Simulation summary

ωB97M-V//ωB97X-D3(BJ) run on gaseous Ni(CO)(CNMe), name: carbonyl(methyl isocyanide)nickel finished: Ni 3d share of the orbital emptied by vertical ionization = 70 %, Ni 4s share of the orbital emptied by vertical ionization = 27 %, root-mean-square radius of the orbital emptied by vertical ionization = 1.1 Å
ωB97M-V//ωB97X-D3(BJ) run on gaseous NiF2, name: nickel difluoride finished: Ni 3d share of the orbital emptied by vertical ionization = 63 %, Ni 4s share of the orbital emptied by vertical ionization = 20 %, F 2p share of the orbital emptied by vertical ionization = 16 %, root-mean-square radius of the orbital emptied by vertical ionization = 1.1 Å
ωB97M-V//ωB97X-D3(BJ) run on gaseous Ni(CO)3(N2), name: tricarbonyl(dinitrogen)nickel finished: Ni 3d share of the orbital emptied by vertical ionization = 74 %, C 2p share of the orbital emptied by vertical ionization = 9 %, C 2s share of the orbital emptied by vertical ionization = 6 %, O 2p share of the orbital emptied by vertical ionization = 5 %, root-mean-square radius of the orbital emptied by vertical ionization = 1.3 Å